First-principles data

With r2SCAN, we obtain for Ga3Zn2Cu4 (space group C2/m, #12) a calculated electronic band gap of 0.00 eV.

With HSE06, we obtain for Ba(BrO3)2·H2O (space group C2/c) a calculated direct gap Eg^dir of 6.10 eV and a calculated band gap with SOC of 6.01 eV.

Calculations on C12H26N6O8 (space group P-1) with r2SCAN+rVV10 yield an occupation n_2p per C atom of 2.4, a centroid of the occupied C 2p PDOS (E_VBM = 0) of -4.60 eV, an occupation n_1s per H atom of 0.6, a centroid of the occupied H 1s PDOS (E_VBM = 0) of -5.64 eV, an occupation n_2p per O atom of 4.7 and a centroid of the occupied O 2p PDOS (E_VBM = 0) of -2.80 eV.

With r2SCAN, we obtain for WMo2 (space group Cmcm) a N(EF) of 0.53 per eV per atom.

Calculations on MoYN3 (space group C2/c, #15) with HSE06 yield a calculated electronic band gap of 2.98 eV.

Calculations on Ga2FeS4 (space group I-42m, #121) with r2SCAN yield a main component Vzz of the EFG tensor at Fe of 13.3 ×10²¹ V/m², an EFG asymmetry parameter η at the Fe site of 0.01, a main component Vzz of the EFG tensor at Ga of 0.184 ×10²¹ V/m², an EFG asymmetry parameter η at the Ga site of 0.07, a magnitude of CQ(Ga) of 0.762 MHz and a highest-frequency Ga NQR line of 0.381 MHz.

Calculations on AuPd3Sr2As4 (space group P-4m2, #115) with r2SCAN yield an E_f of -0.77 eV per atom.

Calculations on GaAuSc (space group Pnma, #62) with r2SCAN yield a total DOS at the Fermi energy calculated with SOC of 0.38 per eV per atom.

Calculations on Rb2SiTeSeS (space group C2/m) with r2SCAN+rVV10 yield an effective mass of electrons of 1.00 m₀.

Calculations on BaB2S4 (space group Cc) with r2SCAN yield a C11 of 45.8 GPa, a C12 of 24.3 GPa, a C13 of 27.7 GPa, a C22 of 48.4 GPa, a C23 of 23.1 GPa and a C33 of 86.7 GPa.

Calculations on Y4As3Te (space group P63/mmc) with r2SCAN+rVV10 yield a total DOS at the Fermi energy calculated with SOC of 0.22 per eV per atom.

With r2SCAN+rVV10, we obtain for ZrCe3K3S8 (space group R-3m, #166) a mh* (ab plane) of 44 m₀.

Calculations on AlCr3Hf2 (space group R-3m, #166) with r2SCAN yield a bulk modulus B of 92 GPa.

Calculations on HfIn (space group C2/m) with r2SCAN yield a bare conduction-electron plasma energy Ep of 4.52 eV, a lowest unscreened intraband plasma energy over electric-field directions of 3.50 eV, an energy of the lowest plasmon mode of 13.70 eV, a solar-weighted absorptance of an optically thick sample of 42 %, a T_lum (film thickness 10 nm) of 20 % and a bandwidth of hyperbolic dispersion of 0.00 eV.

With r2SCAN, we obtain for Sn8Ag3Sr3 (space group C2/m, #12) an average Sr Bader charge of 1.38 e, an average Ag Bader charge of -0.43 e and an average Sn Bader charge of -0.36 e.

Calculations on Ga5Cu6Ba3 (space group Immm, #71) with r2SCAN yield a Bader volume averaged over Ba sites of 26.6 Å3, a Bader volume averaged over Cu sites of 16.2 Å3 and a Bader volume averaged over Ga sites of 22.2 Å3.